Computed values

[r²SCAN+D3(BJ)-ATM] ordered Ta₀.₄Nb₀.₆N in R-3m, rhombohedral: N(E) within ~0.2 eV of E_F = 0.395 states/eV per atom
[DFT-LDA] Ti2CoCu in P4/mmm, +1% biaxial strain in the (100) plane, other dimensions held: N(E) within ~0.2 eV of E_F = 1.325 states/eV per atom, average Fermi velocity = 2.394 10⁵ m/s
[revTPSS] ordered Ta₀.₅Nb₀.₅N in P-6m2, hexagonal: N(E) within ~0.2 eV of E_F = 0.180 states/eV per atom, average Fermi velocity = 4.600 10⁵ m/s
[GGA-PBE] AuAg3Sn4 in P2/m, on the lattice of AuCu3Sn4: N(E) within ~0.2 eV of E_F = 0.286 states/eV per atom
[GGA-PBE] ZrOHCl in Pmm2, orthorhombic, (001)-plane biaxial strain: +1.6%: N(E) within ~0.2 eV of E_F = 0.576 states/eV per atom, average Fermi velocity = 2.116 10⁵ m/s, strain energy = 3.703 meV/atom, mean in-plane stress (negative in compression) = 2.820 GPa
[GGA-PBEsol] TlO₄F in F-43m, cubic: N(E) within ~0.2 eV of E_F = 2.305 states/eV per atom
[GGA-PBE] TaTi in P3m1, trigonal, external pressure of 3 GPa: N(E) within ~0.2 eV of E_F = 1.397 states/eV per atom
[DFT-LDA] ordered Ta₀.₈Nb₀.₂C in R-3m, rhombohedral, ε_biax = +3% in the (0001) plane, all other strains zero: N(E) within ~0.2 eV of E_F = 0.370 states/eV per atom, strain energy = 46.51 meV/atom, mean in-plane stress (negative in compression) = 21.64 GPa
[DFT-LDA] LaAu2In in Fm-3m, on the lattice of TbAu2In: N(E) within ~0.2 eV of E_F = 0.431 states/eV per atom, average Fermi velocity = 7.599 10⁵ m/s
[GGA-PBE] Ni₂CoGe₆ in I4/mmm, tetragonal, (001)-plane biaxial strain: +1%: N(E) within ~0.2 eV of E_F = 0.416 states/eV per atom, strain energy = 1.338 meV/atom, mean in-plane stress (negative in compression) = 1.425 GPa
[r²SCAN+D3(BJ)] InGa₂SbBi₂ in P3m1, trigonal: N(E) within ~0.2 eV of E_F = 0.042 states/eV per atom
[GGA-PBE] RuVSi in F-43m, cubic: N(E) within ~0.2 eV of E_F = 1.483 states/eV per atom, average Fermi velocity = 2.318 10⁵ m/s